First-principles data

LaCd2ZnP3 (space group Cmcm) by PBEsol -> shear modulus 37 GPa, Young's modulus 94 GPa